LaO6RuScTi (space group No. 146) by MACE-MPA-0 (machine-learned potential) → formation energy -2.76 eV per atom
Mn3Ga2Al2 (space group C2/m), (100) surface, 12.1 Å film by DFT-HSE06 → density of states within about 0.2 eV of the Fermi level 0.402 states/eV per atom, spin polarisation near the Fermi level -43.63 %, largest spin moment on one atom 4.113 μB